Computed values

## Au₆Zr₂Sc (C2/m, No. 12)
vdW-DF3-opt2 results
remark: doubtful: it includes the strain energy of another functional's geometry
heat of formation: -0.67 eV/atom

## Ni₄ZrHf₂Sb₄ (I4̄2m, No. 121), Rh_Ni center, 1 in every 16 substituted
DFT (r2SCAN) results
lattice parameter a: 6.066 angstrom
c: 11.99 angstrom
mean dopant-site bond length (CN = 7): 2.662 angstrom
relative variation of the volume per atom: 0.828 %